crystal	space group	case	method	remark	result
Ba3 Ni2 O6 Zn1	No. 5	-	r2SCAN	-	K_0 93 GPa
Ba2 S3 Y1	-	(010)-oriented slab, about 13 Å thick (on the ordered crystal's own axes), with Te for the outermost S	HSE06	-	workfunction 3.16 eV
O6 Sr1 W2(010)	No. 12	13.2 Å film	r2SCAN+rVV10	-	electron affinity χ 4.57 eV
C1 N1 Zr4	No. 22	-	MACE-MPA-0 (machine-learned potential)	-	atomic volume 16.7 Å3/atom
Al1 Na1 Se2	No. 12	neutral vacancy on the Al sublattice, 32-atom cell	PBEsol	-	cell spin magnetic moment 1 Bohr magnetons; highest spin magnetic moment among all atomic sites 0.218 Bohr magnetons
Ir1 La3 Ni2 Sn3	No. 189	-	HSE06	-	calculated electronic band gap 0.00 eV
Ni2 Ti3 Zr2	No. 12	-	HSE06	doubtful: it includes the strain energy of another functional's geometry	enthalpy of formation -0.20 eV atom⁻¹
Au2 Pd1 Zn6(100)	No. 12	16.7 Å film	PBEsol	-	density of electronic states g(E) within roughly 0.2 eV on either side of the Fermi level 0.305 states/eV per atom